HSEsol run on tetragonal Sc2Ni9Ga (P4/mmm, tetragonal), biaxial ε∥ = +1.2%, (001) plane finished: density of states within about 0.4 eV of the Fermi level = 0.237 states/eV per atom, spin polarisation near the Fermi level = -38.10 %, largest spin moment on one atom = 0.657 μB
DFT (r2SCAN) run on orthorhombic Ti3HfC3 (Cmcm, orthorhombic) finished: density of states within about 0.4 eV of the Fermi level = 0.383 states/eV per atom, shear modulus (Hill average) = 141.1 GPa, Young's modulus (Hill average) = 345.7 GPa, Poisson's ratio (Hill average) = 0.225, longitudinal speed of sound in a polycrystal = 7.531 km/s, transverse speed of sound in a polycrystal = 4.486 km/s
optB86b-vdW run on trigonal NbVS2Se2 (P-3m1, trigonal), NSP calculation finished: density of states within about 0.4 eV of the Fermi level = 0.634 states/eV per atom
DFT-PBEsol run on orthorhombic NpAs2 (Cmce, orthorhombic) finished: density of states within about 0.4 eV of the Fermi level = 1.917 states/eV per atom, spin polarisation near the Fermi level = 84.72 %, largest spin moment on one atom = 3.241 μB; vs measured: NpAs2 (ZrSiS type, P4/nmm): ordered moment 1.45 μB (for Np)
SG4 run on tetragonal ordered Hf3Zr0.5Ti0.5N (I4/mmm, tetragonal) finished: density of states within about 0.4 eV of the Fermi level = 0.901 states/eV per atom
hybrid DFT (HSE06) run on Pb2VMo2Se10 (P-3m1) finished: density of states within about 0.4 eV of the Fermi level = 0.465 states/eV per atom, spin polarisation near the Fermi level = 20.09 %, largest spin moment on one atom = 1.796 μB
DFT-PBEsol run on monoclinic Nb4Ni3Rh5 (Pm, monoclinic), using the Nb4Co5Ni3 cell parameters finished: density of states within about 0.4 eV of the Fermi level = 0.949 states/eV per atom
vdW-DF2 run on trigonal WNbSi4C6 (P3m1, trigonal) finished: density of states within about 0.4 eV of the Fermi level = 0.334 states/eV per atom